Computed values

Crystal, Space group, System, Method, Result
ReMo₃S₈, P6̄m2, -3% [11̄00] uniaxial strain, LDA, DOS within ~0.4 eV of EF 0.238 states/eV per atom
Ti3IrSi4, Pm, -, PET-OMat-S (machine-learned potential), bulk modulus K 157 GPa